Computed values

- orthorhombic ordered In<sub>1.5</sub>Ga<sub>0.5</sub>NAs [No. 35]: PET-OMat-S (machine-learned potential) Voigt–Reuss–Hill shear modulus 30.01 GPa, Hill-averaged Young's modulus 79.59 GPa, ν<sub>VRH</sub> 0.326, empirically predicted hardness H<sub>V</sub> 4.532 GPa, longitudinal wave speed c<sub>L</sub> in a polycrystal 4.433 km/s, polycrystalline transverse sound velocity 2.253 km/s
- cubic Mo<sub>2</sub>MgS<sub>4</sub> [No. 227]: PET-MAD-S 1.6 (machine-learned potential) Voigt–Reuss–Hill shear modulus 5.07 GPa, Hill-averaged Young's modulus 14.96 GPa, stiffness matrix element C11 106.1 GPa, stiffness matrix element C12 95.51 GPa, stiffness matrix element C44 4.92 GPa, ν<sub>VRH</sub> 0.475
- cubic TlAuYLi [No. 216]: vdW-DF Voigt–Reuss–Hill shear modulus 26.85 GPa, Hill-averaged Young's modulus 70.73 GPa, stiffness matrix element C11 81.77 GPa, stiffness matrix element C12 55.82 GPa, stiffness matrix element C44 43.50 GPa, ν<sub>VRH</sub> 0.317
- Ca3Al2Se6 [R3]: PET-OMAD-S (machine-learned potential) Voigt–Reuss–Hill shear modulus 11.20 GPa, Hill-averaged Young's modulus 28.52 GPa, stiffness matrix element C11 36.33 GPa, stiffness matrix element C12 14.39 GPa, stiffness matrix element C13 10.89 GPa, stiffness matrix element C33 44.01 GPa
- monoclinic Zn<sub>2</sub>Si<sub>2</sub>Bi<sub>3</sub>Sb [No. 5]: DFT-PBEsol Voigt–Reuss–Hill shear modulus 23.68 GPa, Hill-averaged Young's modulus 61.03 GPa, ν<sub>VRH</sub> 0.289, longitudinal wave speed c<sub>L</sub> in a polycrystal 3.470 km/s, polycrystalline transverse sound velocity 1.891 km/s, θ<sub>D</sub> from elastic constants 203.6 K
- triclinic ordered YCuSnSe<sub>2.5</sub>S<sub>0.5</sub> [No. 1]: DFT-r2SCAN Voigt–Reuss–Hill shear modulus 19.50 GPa, Hill-averaged Young's modulus 49.93 GPa, maximum zone-centre vibrational frequency of the computational cell 258.9 cm-1, ν<sub>VRH</sub> 0.281, longitudinal wave speed c<sub>L</sub> in a polycrystal 3.402 km/s, polycrystalline transverse sound velocity 1.879 km/s
- orthorhombic GaFe<sub>2</sub>B<sub>2</sub> [No. 65]: MACE-MPA-0 (machine-learned potential) Voigt–Reuss–Hill shear modulus 101.7 GPa, Hill-averaged Young's modulus 256.8 GPa, ν<sub>VRH</sub> 0.263, longitudinal wave speed c<sub>L</sub> in a polycrystal 6.487 km/s, polycrystalline transverse sound velocity 3.680 km/s, θ<sub>D</sub> from elastic constants 586.1 K
- trigonal Ga<sub>2</sub>SrGe<sub>2</sub>O<sub>8</sub> [No. 147]: DFT-PBEsol Voigt–Reuss–Hill shear modulus 29.68 GPa, Hill-averaged Young's modulus 79.93 GPa, stiffness matrix element C11 142.1 GPa, stiffness matrix element C12 79.05 GPa, stiffness matrix element C13 56.25 GPa, stiffness matrix element C33 122.0 GPa
- tetragonal GaCd<sub>2</sub>KSe<sub>4</sub> [No. 82]: DFT-PBEsol Voigt–Reuss–Hill shear modulus 3.10 GPa, Hill-averaged Young's modulus 9.06 GPa, stiffness matrix element C11 47.49 GPa, stiffness matrix element C12 36.61 GPa, stiffness matrix element C13 37.75 GPa
- rhombohedral ZnCd<sub>6</sub>S<sub>2</sub>Se<sub>5</sub> [No. 160]: Stillinger-Weber (force field) Voigt–Reuss–Hill shear modulus 33.16 GPa, Hill-averaged Young's modulus 83.45 GPa, stiffness matrix element C11 107.9 GPa, stiffness matrix element C12 36.31 GPa, stiffness matrix element C13 31.33 GPa, stiffness matrix element C33 104.4 GPa
- Cs2N3Br [P4/mbm]: PET-OMat-S (machine-learned potential) Voigt–Reuss–Hill shear modulus 7.10 GPa, Hill-averaged Young's modulus 18.17 GPa, stiffness matrix element C11 24.23 GPa, stiffness matrix element C12 13.35 GPa, stiffness matrix element C13 4.22 GPa, stiffness matrix element C33 32.15 GPa
- tetragonal W<sub>5</sub>MoNb<sub>2</sub>Ta<sub>4</sub> [No. 107]: PET-OMat-S (machine-learned potential) Voigt–Reuss–Hill shear modulus 61.86 GPa, Hill-averaged Young's modulus 170.3 GPa, maximum zone-centre vibrational frequency of the computational cell 235.4 cm-1, mixing energy relative to Ta<sub>2</sub>NbMo<sub>3</sub> and Ta<sub>2</sub>NbW<sub>3</sub> in the P4/mmm structure 0.173 meV atom⁻¹, ν<sub>VRH</sub> 0.377, longitudinal wave speed c<sub>L</sub> in a polycrystal 4.478 km/s